gaseous IF, name: iodine monofluoride by binary-encounter-Bethe (BEB) theory on G0W0 levels//ωB97X-D3(BJ) (remark: not checked against measurements) → total ionisation cross section σ_ion for 12 eV electrons 0.337 Å², total ionisation cross section σ_ion for 15 eV electrons 1.11 Å², total ionisation cross section σ_ion for 20 eV electrons 2.42 Å², total ionisation cross section σ_ion for 30 eV electrons 4.23 Å², total ionisation cross section σ_ion for 50 eV electrons 5.64 Å², total ionisation cross section σ_ion for 70 eV electrons 5.93 Å²
MgO in Fm-3m, Sc on Mg's site next to Ti on Mg's site, charge 0, spin 3/2, about C2v symmetry, nucleus: O with 5 Mg at 2.03 to 2.11 Å and 1 Ti at 2.21 Å, 2.21 Å from the atom with the most spin, mean of 2 alike by r2SCAN on HSE06 geometries (remark: in a test radical the isotropic part was over 25% off the all-electron value) → isotropic part of the ¹⁷O hyperfine tensor -1.97 MHz, anisotropic part b of the ¹⁷O hyperfine interaction (A∥ = a_iso + 2b) 1.06 MHz
an extra Ga atom in amorphous SiO2 of low density, charge 0, mean over cells' lowest sites by PBEsol on r2SCAN geometries (remark: not checked against measurements; the glass is a bond-switching model) → solution energy referenced to bulk Ga 2.76 eV, solution energy with a gas-phase Ga atom as reference -0.30 eV
reaction Al(N(CH3)2)(dmap)* → Al(N(CH3)2)* + dmap* on Al/Cu-terminated η2-CuAl(001) (axes b < c < a), dmap: 1-dimethylamino-2-propoxide by optB88-vdW//rev-vdW-DF2 (remark: the same calculation in rev-vdW-DF2 missed its lab check) → activation energy (E_a) relative to the adsorbed reactant state 1.85 eV